A (100) surface slab of Zr₂PtSi₂Ge (slab thickness of about 8 Å, indexed in the ordered cell, Ge atoms nearest the surface replaced with Ta) was studied in HSE12, where its theoretical VBM–CBM gap equals 0.0 eV. tetragonal ordered W₀.₆₂₅Mo₀.₃₇₅(110) surface (space group P4/mmm, #123) (8.9 Å thick film) was studied in DFT-HSE06, where its theoretical VBM–CBM gap equals 0.0 eV.